First-principles data

Task: estimate the PET-OMat-S (machine-learned potential) result for neutral interstitial hydrogen (H$_{i}$) in TiVCN (R3m) (28-atom supercell, elemental reference states).
Answer: formation energy E$_{f}$ 1.36 eV

Task: estimate the LDA result for neutral antisite indium on the antimony sublattice (In$_{Sb}$) (next to 3 Al and 1 In) in ordered In$_{0.5}$Al$_{0.5}$Sb (P3m1) (36-atom supercell, elemental reference states) (remark: doubtful: it includes the strain energy of another functional's geometry).
Answer: formation energy E$_{f}$ 1.75 eV

Task: estimate the r²SCAN+D3(BJ) result for a neutral hafnium vacancy defect (v$_{Hf}$) (site 2 of 2) in Hf$_{2}$ZrTa$_{3}$N$_{6}$ (P3m1) (48-atom supercell, elemental reference states) (remark: doubtful: it includes the strain energy of another functional's geometry).
Answer: formation energy E$_{f}$ 1.49 eV

Task: estimate the GGA-PBE result for a neutral lithium vacancy defect (v$_{Li}$) (next to 4 Li and 4 Sn) in Li$_{5}$Sn$_{2}$ (R$\bar{3}$m) (28-atom cell, Sn-rich growth conditions) (remark: doubtful).
Answer: formation energy E$_{f}$ 0.24 eV

Task: estimate the MACE-MPA-0 (machine-learned potential) result for a neutral C interstitial in MoSi3C4 (P3m1) (32-atom cell, from the pure elements).
Answer: formation energy E$_{f}$ 2.30 eV

Task: estimate the GGA-PBE result for a neutral Si-on-Ge antisite (site 1 of 3) in SiGe3N4O2 (P1) (30-atom cell, from the pure elements) (remark: doubtful: it includes the strain energy of another functional's geometry).
Answer: formation energy E$_{f}$ -2.75 eV

Task: estimate the r²SCAN result for a neutral selenium vacancy defect (v$_{Se}$) (site 2 of 4) in a sheet of GeSb$_{2}$Se$_{4}$ (28-atom supercell, elemental reference states) (remark: doubtful: it includes the strain energy of another functional's geometry).
Answer: formation energy E$_{f}$ 1.63 eV

Task: estimate the LDA result for a neutral oxygen vacancy defect (v$_{O}$) (site 1 of 3) in theta-Al$_{2}$O$_{3}$ (30-atom cell, Al-rich growth conditions).
Answer: formation energy E$_{f}$ 1.41 eV

Task: estimate the LDA result for a neutral Si interstitial in SiGe7 (Cmm2) (under -1% of biaxial strain in the (110) plane, 32-atom cell, Si-rich) (remark: doubtful: it includes the strain energy of another functional's geometry).
Answer: formation energy E$_{f}$ 3.58 eV

Q: What does GGA-PBEsol give for a neutral arsenic vacancy defect (v$_{As}$) (site 2 of 4) in Ga$_{5}$AlAs$_{4}$Sb$_{2}$ (P1) (24-atom supercell, elemental reference states)?
A: The formation energy E$_{f}$ is 2.37 eV.

Task: estimate the PBE+D3(BJ) result for a neutral S vacancy (site 1 of 4) in Zn6S4SeTe (P3m1) (36-atom cell, from the pure elements) (remark: doubtful: it includes the strain energy of another functional's geometry).
Answer: formation energy E$_{f}$ 4.58 eV

Task: estimate the PBE+D3 result for a neutral cesium vacancy defect (v$_{Cs}$) (site 1 of 2) in Cs$_{2}$Mg$_{2}$Br$_{3}$I$_{3}$ (P$\bar{6}$m2) (30-atom supercell, elemental reference states).
Answer: formation energy E$_{f}$ 5.45 eV

Q: What does PET-OMat-S+D3(BJ) (machine-learned potential) give for the neutral bismuth self-interstitial (Bi$_{i}$) in hexagonal Na$_{3}$Bi (P6$_{3}$/mmc) (24-atom cell, Bi-rich growth conditions) (remark: doubtful: the cell, or its vacuum, may be too small for this result)?
A: The formation energy E$_{f}$ is 0.87 eV.

Task: estimate the GGA-PBE result for neutral antisite niobium on the molybdenum sublattice (Nb$_{Mo}$) in NbMoS$_{4}$ (P$\bar{6}$m2) (24-atom supercell, elemental reference states) (remark: doubtful: it includes the strain energy of another functional's geometry).
Answer: formation energy E$_{f}$ -0.41 eV

Q: What does PET-MAD-S 1.6 (machine-learned potential) give for a neutral Hf vacancy in CuHf2Sb3 (P-4m2) (24-atom cell, from the pure elements)?
A: The formation energy E$_{f}$ is 2.57 eV.

Task: estimate the GGA-PBE result for neutral interstitial carbon (C$_{i}$) in ordered Al$_{0.75}$In$_{0.25}$ (I4/mmm) (36-atom cell, In-rich growth conditions) (remark: doubtful: it includes the strain energy of another functional's geometry).
Answer: formation energy E$_{f}$ 0.99 eV